Computed values

Cu2MgIn2S5 (space group No. 8) was studied in DFT-r2SCAN, where its mean Bader basin volume V_Bader of Cu equals 14.4 Å3, its mean Bader basin volume V_Bader of Mg equals 6.3 Å3, its mean Bader basin volume V_Bader of In equals 18.9 Å3 and its mean Bader basin volume V_Bader of S equals 28.5 Å3.